Calculated properties

RPBE gives an O vacancy near the monoclinic-HfO₂(001)/amorphous-SiO₂ interface (2.2 Å into the amorphous SiO2 from interface 1, total charge 0, reaction: Si-Si + H2 → Si-H + H-Si) (remark: one path at one site in one model; an end point may not be fully relaxed; may include a change elsewhere in the stack; the path dips below its end; not checked against measurements) a reaction energy of -0.30 eV.

RPBE gives a regular In-O bond near the interface of amorphous SiO2 on amorphous InGaZnO4 (1.8 Å into the amorphous InGaZnO4 from interface 1, total charge 0, reaction: among the atoms of In-O + HF, a step that breaks In-O, In-O, Zn-O, Zn-F, Zn-O and O-H and forms In-O, In-F, Zn-O, Zn-O and O-H) (remark: one path at one site in one model; may include a change elsewhere in the stack; not checked against measurements) a reaction energy of -0.21 eV.

DFT-HSE06 predicts that AsGaIn≡As• near Al₂O₃ on As-terminated In₀.₅Ga₀.₅As(001) (1.3 Å into the In0.5Ga0.5As from interface 1, the upper As-terminated (001) face of In0.5Ga0.5As against Al2O3, total charge 0, reaction: As-H + HF → As-F + H2) (remark: one path at one site in one model; an end point may not be fully relaxed; the path dips below its start; not checked against measurements) has a reaction energy of 0.31 eV.

HISS predicts that a regular Si-N bond near the interface of nitrided SiO2 on 4H-SiC(11-20) (0.8 Å into the 4H-SiC from interface 1, total charge 0, reaction: among the atoms of Si-N + HF, a step that breaks F-H and forms Si-F and N-H) (remark: one path at one site in one model; not checked against measurements) has a reaction energy of 0.44 eV.

HISS predicts that an interface-adjacent O vacancy for o-Hf₀.₅Zr₀.₅O₂(100) on a-SiO₂ (1.8 Å into the orthorhombic Hf0.5Zr0.5O2 from interface 1, total charge 0, reaction: the O vacancy + H2 → 2 H on its cations) (remark: one path at one site in one model; an end point may not be fully relaxed; the path dips below its end; not checked against measurements) has a reaction energy of -1.21 eV.

RPBE gives a Si dangling bond backed by two O and one Si near the SiO₂/Si(110) interface (1.4 Å into the amorphous SiO2 from interface 1, total charge 0, reaction: Si• + HF → Si-F + H) (remark: one path at one site in one model; the released atom ends up bonded, not free; not checked against measurements) a reaction energy of -1.08 eV.

DFT-HSE06 gives a regular Si-O bond near the interface of HfO2/SiO2 on Si(001) (1.7 Å into the amorphous SiO2 from interface 1, the upper (001) face of Si against SiO2, total charge 0, reaction: among the atoms of Si-O + H2, a step that breaks Hf-H and H-H and forms O-H and Si-H) (remark: one path at one site in one model; not checked against measurements) a reaction energy of 1.94 eV.

r2SCAN+rVV10 predicts that an S vacancy near the interface of amorphous HfO2 on monolayer MoS2 (1.5 Å into the monolayer MoS2 from interface 1, total charge 0, reaction: the S vacancy + H2 → 2 H on its cations) (remark: one path at one site in one model; not checked against measurements) has a reaction energy of -0.43 eV.

r2SCAN+rVV10 predicts that an N dangling bond (backed by two Si and one Ga) near the interface of Si3N4 on the polar faces of GaN (1.3 Å into the amorphous Si3N4 from interface 1, the Ga face, (0001), of GaN against Si3N4, total charge 0, reaction: N• + H2 → N-H + H) (remark: one path at one site in one model; the start was held apart, and is no minimum; the H2 is bound to the site; the released atom ends up bonded, not free; not checked against measurements) has a reaction energy of -0.42 eV.

DFT-HSE06 predicts that an Si2N• center near the Si₂N₂O/Si(001) interface (0.9 Å into the amorphous Si2N2O from interface 1, total charge +1, reaction: N-H + H in a bond of the channel → bare N + H2) (remark: one path at one site in one model; the atom ends bonded to another, not bare; an end point may not be fully relaxed; the path dips below its start; not checked against measurements) has a reaction energy of 0.55 eV.

RPBE gives an N dangling bond (backed by three Al) near the interface of Al2O3 on Al0.25Ga0.75N(0001) (1.1 Å into the Al0.25Ga0.75N from interface 2, the N face, (000-1), of Al0.25Ga0.75N against Al2O3, total charge 0, reaction: N• + H2 → N-H + H) (remark: one path at one site in one model; the start was held apart, and is no minimum; the H2 is bound to the site; the released atom ends up bonded, not free; not checked against measurements) a reaction energy of -0.60 eV.

RPBE gives a Ge dangling bond (backed by three Ge) near the interface of GeO2 on Ge(001) (1.5 Å into the Ge from interface 2, total charge 0, reaction: Ge• + H2O → Ge-OH + H) (remark: one path at one site in one model; the released atom ends up bonded, not free; an end point may not be fully relaxed; the path dips below its end; not checked against measurements) a reaction energy of 1.07 eV.